| formula | case | functional | remark | shortest Ru-N distance from the solute [Å] | shortest Ru-Si distance from the solute [Å] | Q_Bader(Ru solute) [e] | Voronoi cell volume of the Ru solute [Å³] |
|---|---|---|---|---|---|---|---|
| Ru_Co at the Si-terminated CoSi2(111)/N-terminated WC-type TaN(0001) coincidence interface | most stable site, one solute atom per 0.86 nm², matched at 7:12 surface cells, rotated by 10.9°, TaN strained by -2.2% and -2.2% | r²SCAN | an idealized interface, with no sites tried inside the TaN; a lower structure may exist; the clean interface may be only metastable | 2.21 | 2.34 | -0.70 | 11.7 |